{"compound": "ordered In0.5Ga0.5S0.5Se0.5", "space_group": "P-6m2", "method": "rVV10", "bulk modulus [GPa]": 31}